Calculated properties

1. CsK2Cu3C6 (C2/m): HSE06 mean distance from the Cu site to its 2 nearest neighbours 1.857 Å